First-principles data

| Crystal | Method | d(Ga–P) for the 4 closest P atoms [Å] | Radial force constant kr between Ga and each of its 4 nearest P neighbours [eV/Å²] |
|---|---|---|---|
| GaP | DFT-HSE06 | 2.37 | 6.7 |